crystal & symmetry & case & method & remark & result \\
\hline
MgO & Fm-3m & Ge on Mg's site, charge +2, atom: O with 1 Ge at 1.94 Å and 5 Mg at 2.14 to 2.33 Å, 1.9 Å from the defect & HSE06 ΔSCF on r²SCAN geometries & such values missed their lab check & ΔE$_B$(O 1s) relative to the perfect crystal 1.56 eV \\
m-HfO$_2$ & - & O$_{\mathrm{i}}$-O$_{\mathrm{i}}$ pair, charge -2, atom: O with 1 O at 1.45 Å and 4 Hf at 2.08 to 2.74 Å, part of the defect & r²SCAN ΔSCF & such values missed their lab check & O 1s BE shift referenced to the mean over O sites in the pristine host 1.03 eV; initial-state term of ΔE$_B$(O 1s) (reference: mean over O sites in the perfect lattice) 1.03 eV; screening contribution to the O 1s binding-energy shift vs. the oxygen site average in the pristine crystal 0.00 eV \\
a-In–Ga–Zn–O with cation ratio In:Ga:Zn = 2:1:3 & - & O atom (neighbours Ga at 1.81 Å (which has 3 O), Ga at 1.88 Å (5 O), In at 2.12 Å (5 O); 2.1 Å from the defect) at an O vacancy holding one H (charge -1; as H on metal; the missing O was bonded to 1 In, 2 Ga and 1 Zn; nearest metals Ga at 1.3 Å, In at 1.7 Å, Zn at 2.7 Å, Ga at 3.1 Å and Zn at 3.3 Å) & HSE06 ΔSCF on r²SCAN geometries & not checked against measurements; a learned potential made the glass; metals trap two of the electrons, and in HSE06 such forms are almost never as stable as charge +1; without the cell's charged background, about 0.2 eV higher per unit of positive charge & O 1s chemical shift in binding energy, referenced to the average of all O sites in the defect-free film -0.15 eV \\
InGaZnO$_4$ & P2/m & F$_{\mathrm{i}}$-F$_{\mathrm{i}}$ pair, Ga and Zn ordered in rows, charge -2, on the O site with 2 Ga at 1.90 Å and 2 Zn at 1.99 to 2.34 Å, atom: O with 1 Ga at 1.81 Å and 2 Zn at 1.97 to 2.00 Å, part of the defect & PBEsol ΔSCF on r²SCAN geometries & such values missed their lab check & O 1s BE shift referenced to the mean over O sites in the pristine host -1.82 eV \\
non-crystalline Ga$_2$O$_3$ & - & O atom (neighbours Ga at 1.84 Å (which has 4 O), Ga at 1.84 Å (4 O), Ga at 2.00 Å (5 O)), melt-quench model no. 4, without defects & HSE06 ΔSCF on r²SCAN geometries & not checked against measurements; a learned potential made the glass & O 1s chemical shift in binding energy, referenced to the average of all O sites in the defect-free film 0.14 eV \\
amorphous In-Ga-Zn oxide (In:Ga:Zn = 2:1:1) & - & O atom (neighbours Ga at 1.83 Å (which has 4 O), Zn at 2.01 Å (4 O), In at 2.16 Å (6 O), In at 2.51 Å (6 O); 3.5 Å from the defect) at an O vacancy holding one H (charge -1; as H on metal; the missing O was bonded to 3 In and 1 Zn; nearest metals In at 2.0 Å, In at 2.1 Å, Zn at 2.3 Å, In at 2.5 Å and Zn at 3.3 Å) & r²SCAN ΔSCF & not checked against measurements; a learned potential made the glass; it may ionize in a larger cell; metals trap two of the electrons, and in HSE06 such forms are almost never as stable as charge +1; includes a lasting rearrangement of the glass; without the cell's charged background, about 0.2 eV higher per unit of positive charge & O 1s chemical shift in binding energy, referenced to the average of all O sites in the defect-free film 0.37 eV \\
alpha-quartz SiO$_2$ & P3$_2$21 & As$_{\mathrm{Si}}$-S$_{\mathrm{O}}$ pair, charge +1, atom: O with 1 Si at 1.68 Å and 1 As at 1.69 Å, 1.7 Å from the defect & PBEsol ΔSCF on r²SCAN geometries & such values missed their lab check & ΔE$_B$(O 1s) relative to the perfect crystal 1.61 eV \\
amorphous Y2O3 on amorphous SiO2 & - & O atom (bonded to 1 Si at 1.59 Å and 1 Y at 2.17 Å with an angle of 139°; 0.5 Å into the amorphous SiO2 from the interface) in a stack & PBEsol ΔSCF on HSE06 geometries & atoms' shifts narrowly missed their lab check; one small model of the interface; includes this model's interface dipole & ΔBE(O 1s) vs. the amorphous Y$_2$O$_3$ interior mean 0.93 eV; initial-state O 1s core-level shift with respect to the average line position inside the a-Y$_2$O$_3$ 0.06 eV; final-state part of the O 1s CLS (vs. a-Y$_2$O$_3$ interior mean) 0.87 eV \\
amorphous In-Ga-O with In:Ga = 3:1 & - & O atom (of a hydroxyl; neighbours Ga at 1.90 Å (which has 3 O), In at 2.09 Å (6 O); H at 0.972 Å; 0.97 Å from the defect) at interstitial H (charge -1; as a hydroxyl; nearest metals Ga at 2.5 Å, In at 2.6 Å, In at 2.9 Å, Ga at 3.0 Å and In at 3.1 Å) & HSE06 ΔSCF on r²SCAN geometries & a learned potential made the glass; metals trap two of the electrons, and in HSE06 such forms are almost never as stable as charge +1; without the cell's charged background, about 0.2 eV higher per unit of positive charge & O 1s chemical shift in binding energy, referenced to the average of all O sites in the defect-free film 1.54 eV \\
amorphous SiO$_2$ sandwiched between Mo(110) electrodes with 1.8 additional O atoms/nm² & - & O atom (bonded to 2 Si at 1.64 to 1.70 Å with an angle of 102°; 3.6 Å from the defect's centre; 3.2 Å into the amorphous SiO2 from the electrode's outer plane) at Cl on O's site (2.0 Å into the amorphous SiO2 from the electrode's outer plane) in a stack & PBEsol ΔSCF on r²SCAN geometries & atoms' shifts narrowly missed their lab check; one small model of the interface; the stack has a lower, rebuilt form; includes a wider rearrangement of the stack; atoms move off their sites; a final state screened by an electron from the metal, up to 1 eV under the poorly screened one; the shift's zero is unsure by a few tenths of an eV & ΔBE(O 1s) vs. the defect-free a-SiO$_2$ average at 3–5.5 Å from the metal -1.33 eV; O 1s core-level shift in the initial-state approximation, referenced to the average over sites 3–5.5 Å from the metal in defect-free a-SiO$_2$ -0.14 eV; O 1s ΔBE, final-state part (ref. mean line 3–5.5 Å from the metal in defect-free a-SiO$_2$) -1.19 eV \\
amorphous Ga-Zn-O with Ga:Zn = 1:5 & - & O atom (neighbours Ga at 1.85 Å (which has 4 O), Zn at 1.91 Å (4 O), Zn at 1.93 Å (4 O)), melt-quench model no. 2, without defects & r²SCAN ΔSCF & not checked against measurements; a learned potential made the glass & O 1s chemical shift in binding energy, referenced to the average of all O sites in the defect-free film -0.11 eV \\
amorphous In-Ga-Zn oxide (In:Ga:Zn = 3:1:2) & - & O atom (neighbours Ga at 1.85 Å (which has 4 O), In at 2.11 Å (5 O), In at 2.13 Å (6 O)), defect-free, quenched sample 4 & LAK ΔSCF on r²SCAN geometries & not checked against measurements; a learned potential made the glass & O 1s chemical shift in binding energy, referenced to the average of all O sites in the defect-free film -0.17 eV \\
HfO$_2$/nitrided SiO$_2$/Si(001) & - & O atom (bonded to 2 Si at 1.62 to 1.72 Å with an angle of 151°; 1.7 Å from the defect's centre; 0.2 Å into the amorphous SiO2 from the Si/SiO2 interface at the channel's upper face) at a Si dangling bond (backed by two Si and one O) (charge -1; at the Si/SiO2 interface at the channel's upper face) in a stack & r²SCAN ΔSCF on HSE06 geometries & atoms' shifts narrowly missed their lab check; one small model of the interface & ΔBE of O 1s (reference: mean line inside the a-SiO$_2$ on top of the channel, defect absent) -1.86 eV \\
ZnO & - & In$_{\mathrm{Zn}}$-V$_{\mathrm{O}}$ pair, charge +1, atom: O with 3 Zn at 1.99 to 2.00 Å and 1 In at 2.13 Å, 2.1 Å from the defect & HSE06 ΔSCF on r²SCAN geometries & such values missed their lab check & ΔE$_B$(O 1s) relative to the perfect crystal 0.45 eV \\
bixbyite In$_2$O$_3$ & - & Ga$_{\mathrm{In}}$-F$_{\mathrm{i}}$ pair, charge -1, on the In site with 6 O at 2.18 Å, atom: O with 1 Ga at 1.92 Å, 3 In at 2.18 to 2.37 Å and 1 F at 2.47 Å, 1.9 Å from the defect & r²SCAN ΔSCF & such values missed their lab check & ΔE$_B$(O 1s) relative to the perfect crystal -0.77 eV; initial-state contribution to the O 1s core-level shift relative to the perfect crystal -0.87 eV; final-state contribution to the O 1s core-level shift relative to the perfect crystal 0.10 eV \\
a-In–Ga–Zn–O with cation ratio In:Ga:Zn = 2:2:1 & - & O atom (neighbours Zn at 1.91 Å (which has 4 O), Zn at 1.98 Å (3 O), In at 2.11 Å (6 O)), melt-quench model no. 3, without defects & LAK ΔSCF on r²SCAN geometries & not checked against measurements; a learned potential made the glass & O 1s chemical shift in binding energy, referenced to the average of all O sites in the defect-free film -0.70 eV \\
a-In–Ga–Zn–O with cation ratio In:Ga:Zn = 5:1:6 & - & O atom (neighbours Ga at 1.86 Å (which has 4 O), Zn at 1.99 Å (4 O), Zn at 1.99 Å (4 O), In at 2.24 Å (6 O)), melt-quench model no. 3, without defects & LAK ΔSCF on r²SCAN geometries & not checked against measurements; a learned potential made the glass & O 1s chemical shift in binding energy, referenced to the average of all O sites in the defect-free film 0.22 eV \\
a-In–Ga–Zn–O with cation ratio In:Ga:Zn = 1:4:1 & - & O atom (neighbours Ga at 1.94 Å (which has 4 O), Ga at 1.95 Å (4 O), Ga at 2.06 Å (5 O), Zn at 2.31 Å (5 O)), melt-quench model no. 1, without defects & LAK ΔSCF on r²SCAN geometries & not checked against measurements; a learned potential made the glass & O 1s chemical shift in binding energy, referenced to the average of all O sites in the defect-free film 1.09 eV \\
a-In–Ga–Zn–O with cation ratio In:Ga:Zn = 10:1:1 & - & O atom (neighbours In at 2.02 Å (which has 5 O), In at 2.04 Å (5 O), In at 2.15 Å (4 O); 3.19 Å from the defect) at an O vacancy (charge 0; the missing O was bonded to 2 In and 1 Ga; nearest metals In at 1.7 Å, In at 1.8 Å, Ga at 2.2 Å, In at 3.6 Å and Zn at 3.8 Å) & LAK ΔSCF on r²SCAN geometries & not checked against measurements; a learned potential made the glass; it may ionize in a larger cell & O 1s chemical shift in binding energy, referenced to the average of all O sites in the defect-free film -0.55 eV \\
anatase (TiO$_2$) & - & Al$_{\mathrm{Ti}}$-V$_{\mathrm{O}}$ pair, charge +1, atom: O with 1 Al at 1.85 Å and 2 Ti at 1.92 Å, 1.9 Å from the defect & HSE06 ΔSCF on r²SCAN geometries & such values missed their lab check; HSE06 may give another structure & ΔE$_B$(O 1s) relative to the perfect crystal 0.07 eV \\
SiO$_2$-capped Si$_{0.75}$Ge$_{0.25}$(001) pseudomorphically strained to silicon & - & O atom (bonded to 2 Si at 1.62 to 1.64 Å with an angle of 132°; 3.1 Å from the defect's centre; 2.9 Å into the amorphous SiO2 from the interface) at an O vacancy (charge 0; 0.2 Å into the Si0.75Ge0.25 from the interface) in a stack & HSE06 ΔSCF & atoms' shifts narrowly missed their lab check; one small model of the interface; the alloy is an ordered stand-in & O 1s chemical shift from the average binding energy in the bulk-like region of the amorphous SiO$_2$ in the absence of the defect -0.15 eV \\
Si(001) with an overlayer of SiO$_2$ (model 2) & - & O atom (bonded to 1 H at 0.98 Å and 2 Si at 1.77 to 1.78 Å; bonded to the added H; 4.8 Å into the amorphous SiO2 from the interface) at interstitial H (charge +1; 5.4 Å into the amorphous SiO2 from the interface) in a stack & PBEsol ΔSCF on HSE06 geometries & atoms' shifts narrowly missed their lab check; one small model of the interface; a final state kept from drawing electrons into an empty level & O 1s core-level shift relative to the same atom in the defect-free structure 3.82 eV; O 1s binding-energy shift excluding final-state screening, vs. the same atom with no defect 3.64 eV; final-state component of the O 1s CLS vs. the same atom in the defect-free cell 0.18 eV \\
a-In–Ga–Zn–O with cation ratio In:Ga:Zn = 4:1:1 & - & O atom (neighbours Zn at 1.93 Å (which has 4 O), Zn at 1.94 Å (4 O), In at 2.08 Å (5 O), In at 2.37 Å (6 O)), melt-quench model no. 1, without defects & HSE06 ΔSCF on r²SCAN geometries & not checked against measurements; a learned potential made the glass & O 1s chemical shift in binding energy, referenced to the average of all O sites in the defect-free film 0.17 eV \\
amorphous Al$_2$O$_3$ with an orthorhombic HfO$_2$(100) overlayer & - & O atom (bonded to 3 Al at 1.76 to 1.87 Å; 4.9 Å into the amorphous Al2O3 from the interface) in a stack & PBEsol ΔSCF on HSE06 geometries & atoms' shifts narrowly missed their lab check; one small model of the interface; the band offset between the layers probably has the wrong sign & O 1s core-electron binding-energy shift ΔE$_b$ against the site-averaged value inside orthorhombic HfO$_2$ 0.28 eV; initial-state part of the O 1s shift (relative to the mean line inside the orthorhombic HfO2) -0.80 eV; final-state (screening) part of the O 1s shift (relative to the mean line inside the orthorhombic HfO2) 1.08 eV \\